DFT results

We ran r2SCAN meta-GGA on the Al4Co2Mn (11-20) surface [R-3m, rhombohedral] and found that its work function is 4.67 eV.
We ran r2SCAN meta-GGA on the (100) surface of SrCaMnO4 [I4mm] and found that its surface energy per unit area is 1.22 J/m^2.
When the (001) facet of raspite (WPbO4) is calculated with r2SCAN meta-GGA, the E_ads(H2O) on a metal or metalloid ion is -0.62 eV, the E_ads(NH3) on a metal or metalloid ion is -0.57 eV and the H2O adsorption energy minus NH3 adsorption energy on a metal/metalloid cation is -0.05 eV.
We ran r2SCAN meta-GGA on Y12Ni6Bi [Im-3] (remark: the magnetic order is undecided) and found that its largest site-resolved magnetic moment is 0.06 μB, its magnetization is 0.03 T and its abs(P(EF)) is 20 %.
We ran r2SCAN meta-GGA on Bi2Pd4Sr [P42/mnm, tetragonal] and found that its average volume per atom is 21.4 Å^3/atom.
We ran r2SCAN+rVV10 on the In4Bi2Se9 (102) surface [P21/m, monoclinic] and found that its surface energy per unit area is 0.42 J/m^2.
When Sc5Ga6 [Cmmm] is calculated with r2SCAN meta-GGA, the ρ is 4.96 g/cm³, the energy above the convex hull of competing phases is 26 meV per atom, the atomization energy per atom is 4.03 eV per atom and the DOS at the Fermi level is 0.64 per eV per atom.
When CuBSeS [Cc, monoclinic] is calculated with r2SCAN meta-GGA, the ρ is 4.99 g/cm³, the energy above the convex hull of competing phases is 35 meV per atom and the atomization energy per atom is 4.19 eV per atom.